Computed values

When W6InSn (space group Pm-3) is calculated with v2-sregTM, the density of states N(E) averaged over approximately EF ± 0.2 eV is 0.533 states/eV per atom.
We ran rSCAN on Ir2GeSi (space group P4/nmm) and found that its density of states N(E) averaged over approximately EF ± 0.2 eV is 0.636 states/eV per atom.
When Rh5Co (space group Cmmm) is calculated with r2SCAN meta-GGA, the density of states N(E) averaged over approximately EF ± 0.2 eV is 1.077 states/eV per atom, the near-EF spin polarization is 4.84 % and the largest local magnetic moment (spin contribution) is 2.182 μ_B.
We ran MS2 on Sc6N (space group P-31m) and found that its density of states N(E) averaged over approximately EF ± 0.2 eV is 1.605 states/eV per atom.